Simulation summary

When thermal ALD of NiSi on Ni/Si-terminated NiSi(010) (axes b < a < c) from Ni(Me-amd)2, then SiH4, then H2 (doses: 10 Pa for 2 s then 100 Pa for 10 s then 100 Pa for 10 s, with 5 s purges, Me-amd: N,N'-dimethylacetamidinate) is calculated with a mean-field microkinetic model on RPBE//rev-vdW-DF2 (worse than guessing on published processes) (remark: this model missed its lab check; may include a sideways shift of the top layer, which this method favours; growth from the precursor alone may be false; the precursor already loosens a ligand as it lands; the model has no sink for the precursor's carbon, so any that stays limits growth; saturation is unsure, as dense layers rebuild the surface; unlimited, CVD-like growth from an endless supply of gas, with solid C favoured; the amount may depend on the film's assumed reach), the net Ni growth per cycle (400 °C) is 8900 atoms/nm² and the net Si growth per cycle (400 °C) is 9200 atoms/nm².